tetragonal CdAl2Te4 (I-42m, tetragonal) by a search for surface states (r2SCAN) (remark: may differ on a face or cut of like energy) -> calculated energy range of the band gap covered by surface states 0.08 eV, calculated extension of filled surface states into the gap from the valence band edge 0.08 eV, calculated in-gap extent of unoccupied surface states below the bulk CBM 0.00 eV
triclinic ordered Cs4Ta0.5Nb0.5AsS3 (P1, triclinic) by HSE06+D3 -> calculated energy gap 2.59 eV
tetragonal GdLu2Al5O12 (I-42d, tetragonal) by DFT-HSE06 -> calculated direct band gap 6.25 eV
tetragonal K2LaCo4Ge4 (I4/mmm, tetragonal) by r2SCAN+rVV10 -> decomposition energy ΔEd (compound minus competing phases) 106 meV per atom, density of states at the Fermi energy 0.38 per eV per atom
(010) monoclinic Ag2HgSiSeS3 surface (Cm, monoclinic) by DFT-r2SCAN -> r2SCAN molecular adsorption energy of H2 -0.06 eV
monoclinic SiB2O5 (C2, monoclinic) by DFT-HSE06 -> calculated direct band gap 7.82 eV, theoretical density 1.84 g/cc, decomposition energy ΔEd (compound minus competing phases) 17 meV per atom
tetragonal CuScTiSe2S2 (P4_122, tetragonal) by DFT-r2SCAN -> theoretical density 4.42 g/cc, decomposition energy ΔEd (compound minus competing phases) 3 meV per atom, E_coh 4.78 eV/atom
monoclinic BeCrV5B7As2O32 (P2, monoclinic) by r2SCAN+rVV10 -> mean atomic volume 12.6 Å3/atom